DFT results

| Crystal | Space group | System | Functional | Remark | Result |
|---|---|---|---|---|---|
| Rh₂MgCaN₂ | P4/mmm | - | HSEsol | doubtful: the cell and its end members may not have kept one structure | mixing energy relative to CaRhN and MgRhN in the P4/mmm structure 93.02 meV/atom |
| MoV₅ | C2/m | - | r2SCAN meta-GGA | - | lowest zone-center optical phonon frequency (negative if imaginary) 179.2 cm⁻¹ |
| NiHfSi | P4/nmm | - | r2SCAN meta-GGA | - | volume 14.6 Å³/atom |
| NiMnO₂ | Cmmm | - | HSE06 hybrid DFT | doubtful | maximum local spin moment 4.419 μB |
| SnKFI₂ | P2₁/m | +3% biaxial strain parallel to (001), zero out-of-plane strain | SevenNet-l3i5+D3(BJ) (machine-learned potential) | doubtful: it relaxed to a cell whose proportions differ from the given one's by over 8% | lowest zone-center optical phonon frequency (negative if imaginary) 30.59 cm⁻¹ |
| Ca₅Sr₃As₄ | C2 | - | DFT (PBEsol) | - | G_VRH 26.16 GPa; Hill-averaged Young's modulus 63.50 GPa; largest normal-mode wavenumber at the simulation cell's Brillouin-zone center 218.8 cm⁻¹; mixing energy relative to Sr₂As and Ca₂As in the I4/mmm structure 37.65 meV/atom; Hill-averaged Poisson ratio 0.214; polycrystalline longitudinal elastic wave velocity v_l 4.393 km/s |
| Ba₄As₂HBr | R-3m | +3% biaxial strain parallel to (0001), zero out-of-plane strain | SOGGA | - | orientationally averaged electronic relative permittivity ε_r,∞ 6.518; directionally averaged long-wavelength refractive index 2.553 |
| InTi₂Si | P4/mmm | - | r2SCAN meta-GGA | - | bulk resistivity × MFP, c direction 28.41 10⁻¹⁶ Ω m² |
| Sn₂CdZnP₃As | P1 | biaxial ε_∥ = +2%, (001) plane | r2SCAN meta-GGA | - | theoretical lowest direct bandgap 0.584 eV |
| stannite Cu2ZnGeS4 | I-42m | -1.5% biaxial strain in the (001) plane | DFT (PBEsol) | - | lowest zone-center optical phonon frequency (negative if imaginary) 80.33 cm⁻¹ |
| Cd₄Hg₂S₃Se₃ | P3m1 | - | sX-LDA | - | theoretical lowest direct bandgap 0.719 eV |
| SnAg₂Br₆ | R-3 | at 4 GPa | rVV10 | without LO-TO splitting | top zone-centre optical mode 199 cm⁻¹ |
| In2GaAlN4 | I-4 | - | SCAN | - | m_h* (harmonic average over directions) 0.409 mₑ |
| ZrTiSi2 | Pmn21 | - | SevenNet-l3i5 (machine-learned potential) | - | compression modulus 143 GPa |
| CaCuPN | P4/nmm | - | MACE-MPA-0 (machine-learned potential) | - | formation energy -0.77 eV/atom |
| Cd2Hg2S3Te | Pc | - | PBEsol+D3(BJ) | - | formation energy -0.38 eV/atom |
| Zn₃Hg₂MgS₆ | P3m1 | - | PET-MAD-S 1.6 (machine-learned potential) | - | volume 22.2 Å³/atom |
| InZnAgMn | P4mm | -1.5% axial strain in the [110] direction | HSE06 hybrid DFT | doubtful: it relaxed to a cell whose proportions differ from the given one's by over 8%; without LO-TO splitting | top zone-centre optical mode 183 cm⁻¹ |
| LiKSeO₄ | F-43m | - | WC | doubtful | m_h* (harmonic average over directions) 2.422 mₑ |
| AlKRbF₅ | Pmmm | - | r2SCAN meta-GGA | - | theoretical bandgap energy 7.28 eV |
| Mg3Zn2S3Se2 | R3m | - | r²SCAN+D3(BJ)-ATM | - | effective mass of electrons 0.19 mₑ |
| Cu₇Ir | Fm-3m | - | r2SCAN meta-GGA | - | λ_ep 0.155; average distance an electron travels between collisions at 300 K 16.45 nm |
| SnMoS4 | Cm | - | rVV10 | - | density of states within about 0.2 eV of the Fermi energy 0.353 states/eV per atom; G_VRH 17.69 GPa; Hill-averaged Young's modulus 45.68 GPa; Hill-averaged Poisson ratio 0.291 |
| SnGe3C2 | P3m1 | +0.8% biaxial strain in the (0001) plane | OFR2 | - | volume 17.1 Å³/atom |